Simulation summary

| Formula | Space group | System | Method | Work function Φ [eV] |
|---|---|---|---|---|
| Au2 Bi2 Ge1(010) surface | P-1, no. 2 | 12.0 Å film | DFT (LDA) | 4.2 |
| Co2 Hf1 P2(10-11) surface | P-3m1, no. 164 | 13.9 Å film | rMS-RPBEl | 4.2 |